the reaction (CH3)3CNH2* → (CH3)3CNH* + H* on Mo(110) precovered with 8.0 Cl per nm², 1.12 nm² cell / harmonic transition-state theory on RPBE//rev-vdW-DF2 (remark: the layer rearranges into a higher form than its reference, and a lower one may exist; may be too fast, as any rise to the separated fragments isn't counted; the reactant is unbound in this method, so this means little) / log₁₀ of the forward rate constant k$_f$ (s⁻¹) at 200 °C: -2.6 / log₁₀ of the forward rate constant k$_f$ (s⁻¹) at 300 °C: 0.1 / log₁₀ of the forward rate constant k$_f$ (s⁻¹) at 400 °C: 1.9
AlCl2I* dissociating to AlCl2* + I* on Al/Cu-terminated η2-CuAl(001) (b < c < a) / harmonic transition-state theory on RPBE//rev-vdW-DF2 / log₁₀ of the forward rate constant k$_f$ (s⁻¹) at 200 °C: 9.6 / log₁₀ of the forward rate constant k$_f$ (s⁻¹) at 300 °C: 10.3 / log₁₀ of the forward rate constant k$_f$ (s⁻¹) at 400 °C: 10.7 / log10 of the reverse rate constant in s⁻¹ at 300 °C, per site at unit coverages: 11.1 / log10 of the probability of reaction per surface impingement from the gas at 300 °C: 0.0